DFT results

We ran PBE on Na2HgO2 (I4/mmm) and found that its formation energy is -1.07 eV per atom. When Al substituting for Ge (site 2 of 2) in 4H-Ge (P63/mmc) (1 in 32) is calculated with PBE, the lattice constant a is 4.069 Å, the lattice constant c is 13.39 Å, the mean distance from the doped site to its 4 nearest neighbours is 2.485 Å and the change in volume per atom is 0.099 %. We ran PBE+D2 on Ga5Al3N3Sb5 (P3m1) (remark: doubtful: it includes the strain energy of another functional's geometry) and found that its formation energy is 0.07 eV per atom. When Ag substituting for Ru in lanthanum ruthenium phosphide (LaRu₂P₂) (I4/mmm) (25% Ag) is calculated with AM05, the density of states within about 0.4 eV of the Fermi level is 0.673 states/eV per atom. We ran PBE+D3(BJ) on lithium aluminum gallium arsenide (Li₂AlGa₂As) (P3m1) and found that its density of states within about 0.2 eV of the Fermi level is 0.203 states/eV per atom. When the Eu-Au compound EuAu₅ (P6/mmm) is calculated with MACE-MPA-0 (machine-learned potential), the formation energy is -0.43 eV per atom. We ran PBEsol on the Au-In-Sn compound AuInSn₂ (P4/mmm) and found that its volume is 23.5 Å³ per atom. When HgTe (F-43m) is calculated with LDA, the lattice constant a is 6.431 Å, the density is 8.196 g/cm³, the mean distance to the nearest neighbour is 2.785 Å and the mean distance from Hg to its 4 nearest neighbours is 2.785 Å. Measurements on HgTe (F-43m) find a = 6.429 Å (sphalerite, 298 K) and a density of 8.17 g/cm³. When Mo₃S₄SeTe (Cm) is calculated with LDA, the theoretical widest gap near the Fermi level is 0.773 eV and the theoretical gap between filled and empty levels is 0.773 eV. We ran PBEsol on tungsten titanium oxide (WTiO₄) (Pmn2₁) and found that its density of states within about 0.4 eV of the Fermi level is 0.429 states/eV per atom, its shear modulus (Hill average) is 114.9 GPa, its Young's modulus (Hill average) is 298.1 GPa, its Poisson's ratio (Hill average) is 0.297, its longitudinal speed of sound in a polycrystal is 7.234 km/s and its transverse speed of sound in a polycrystal is 3.886 km/s. We ran PBE on a neutral Sb vacancy in AlSb (F-43m) (32-atom cell) and found that its mean outward shift of the defect site's first shell of neighbours is -0.300 Å and its largest shift of a host atom is 0.300 Å. When the Cu-Sn compound CuSn₄ (Ccce) is calculated with PET-MAD-S 1.6 (machine-learned potential) (remark: doubtful), the lowest optical phonon at the zone centre (negative if imaginary) is 27.60 cm⁻¹.